| Crystal | Space group | Case | Functional | Surface energy γ [J/m²] |
|---|---|---|---|---|
| OsMnDy | Imma | (110) surface plane | r2SCAN | 1.90 |
| Al$_{2}$GaAg$_{8}$ | P2$_{1}$/m | (10$\bar{2}$) surface plane | r2SCAN | 0.94 |
| Ga$_{5}$Mn$_{2}$ | P4/mbm | (100) surface plane | r2SCAN | 1.03 |
| Cu$_{4}$Pd | P4$_{2}$/m | (111) surface plane | r2SCAN | 1.73 |